Computed values

formula	symmetry	theory	shear modulus [GPa]	Young's modulus [GPa]	Poisson ratio	density [g/cm³]	hydrostatic bulk modulus [GPa]	universal anisotropy index
BiAlSbO6	P-31c	r²SCAN	89.5	227	0.27	7.04	160	0.32